DFT results

crystal; symmetry; system; functional; result
Ti2TeSe6; -; Po replacing Te in a sheet, site fraction 1/5; mBEEF; electron affinity χ 5.37 eV
CaSr2O3(10-10) surface; P-3m1; 6.1 Å thick layer; optB86b-vdW; VBM depth below vacuum 3.56 eV